crystal	system	method	remark	result
indium phosphide	oxygen at the phosphorus position next to nitrogen at the phosphorus position, charge -1, C1 but nearly Cs symmetry, local vibrational mode: the 3rd highest of 5	DFT-r2SCAN	-	harmonic vibrational frequency 439 1/cm; ω_harm (64-site cell, 1 k-point) 434 1/cm; harmonic LVM frequency with the defect's ¹⁶O replaced by ¹⁸O 416 1/cm
hydroxylated (101) face of α-cristobalite SiO₂ with 4.9 OH nm⁻² present as single silanols	band of the symmetric Si-C stretch of CH3 bonded to Si (mixed with the symmetric Si-O stretch of O bonded to two Si; one mode per cell) at the reacting site before the step O-SiMe3* + ZrCl4 → O-ZrCl3* + SiMe3Cl (earlier: SiMe3(NMe2) binds at O-H and loses NMe2 as HNMe2), 1.6 nm² surface cell	DFT-PBEsol	such values missed their lab check in r2SCAN+rVV10; less sure, as it couples to atoms that were held	harmonic frequency 586 1/cm